With HSE, we obtain for a (110)-oriented surface of Pb2CdSnTe4 [P4mm] (thickness t = 9.5 Å) a calculated minimum direct band gap of 0.876 eV. Calculations on AgPbI3 [Cmc21] with HSE12s yield a calculated minimum direct band gap of 3.135 eV.